Calculated properties

formula  method  result
monolayer WS2 on Fe(110)  r2SCAN+rVV10  ideal work of separation (unrelaxed) 1.33 J/m2; interlayer distance 2.19 angstrom; contact work function 4.98 eV; change in E_vac after adding the 2D layer -0.396 eV
Cu with W in solid solution (450 K)  r2SCAN meta-GGA  free energy of grain boundary segregation -0.372 eV; minimum segregation energy -0.516 eV; volume misfit of the solute atom 5.81 Å3